First-principles data

ordered Hf$_{0.5}$Ti$_{0.5}$O$_2$ (C2/m), +1% (010) biaxial strain; DFT-HSE06; theoretical smallest direct gap 4.502 eV
GaInS$_3$ (P6$_3$/mmc); DFT-PBE; lattice constant a 4.018 Å; lattice constant c 15.61 Å; density 4.271 g/cm³; mean distance to the nearest neighbour 2.482 Å